Formula, Space group, Theory, Result
FrLiPo, "P4/nmm, tetragonal", r²SCAN+rVV10, electron density-of-states effective mass 0.17 mₑ; effective density of states in the conduction band at 300 K 1.7e+18 per cm³; energy separation to the next conduction band 0.60 eV; valence-band hole effective mass 0.98 mₑ; hole density-of-states effective mass 1.8 mₑ; NV (300 K) 5.9e+19 per cm³
Rb2NaCdCl5, "Cmc2_1, orthorhombic", r²SCAN+rVV10, electron density-of-states effective mass 0.52 mₑ; effective density of states in the conduction band at 300 K 9.3e+18 per cm³; energy separation to the next conduction band 0.38 eV; valence-band hole effective mass 8.0 mₑ; hole density-of-states effective mass 12 mₑ; NV (300 K) 1e+21 per cm³
KEu(CO3)2, "C2/c, monoclinic", DFT (r2SCAN), electron density-of-states effective mass 11 mₑ; effective density of states in the conduction band at 300 K 8.8e+20 per cm³; energy difference from the first conduction band to the next with the same spin 0.00 eV; exchange splitting between the conduction band minima of the two spin channels 4.04 eV; valence-band hole effective mass 2.4 mₑ; hole density-of-states effective mass 2.2 mₑ
Tl8NpS6, "R-3, rhombohedral", r²SCAN+rVV10, electron density-of-states effective mass 4.0 mₑ; effective density of states in the conduction band at 300 K 2e+20 per cm³; energy difference from the first conduction band to the next with the same spin 0.00 eV; valence-band hole effective mass 1.6 mₑ; hole density-of-states effective mass 3.4 mₑ; NV (300 K) 1.6e+20 per cm³
SrFe2(P2O7)2, P-1, r²SCAN+U, electron density-of-states effective mass 13 mₑ; effective density of states in the conduction band at 300 K 1.1e+21 per cm³; energy difference from the first conduction band to the next with the same spin 0.05 eV; exchange splitting between the conduction band minima of the two spin channels 0.15 eV; valence-band hole effective mass 6.6 mₑ; hole density-of-states effective mass 5.4 mₑ
Ba2N2Se, C2/c, r²SCAN+rVV10, electron density-of-states effective mass 1.2 mₑ; effective density of states in the conduction band at 300 K 3.5e+19 per cm³; energy difference from the first conduction band to the next with the same spin 0.05 eV; valence-band hole effective mass 3.0 mₑ; hole density-of-states effective mass 5.2 mₑ; NV (300 K) 3e+20 per cm³
RbTiSe2S, "P-1, triclinic", r²SCAN+rVV10, electron density-of-states effective mass 4.1 mₑ; effective density of states in the conduction band at 300 K 2.1e+20 per cm³; energy separation to the next conduction band 0.16 eV; valence-band hole effective mass 0.90 mₑ; hole density-of-states effective mass 1.4 mₑ; NV (300 K) 4e+19 per cm³
C15H19N, P-1, r²SCAN+rVV10, electron density-of-states effective mass 8.5 mₑ; effective density of states in the conduction band at 300 K 6.2e+20 per cm³; energy separation to the next conduction band 0.00 eV; valence-band hole effective mass 6.3 mₑ; hole density-of-states effective mass 8.6 mₑ; NV (300 K) 6.3e+20 per cm³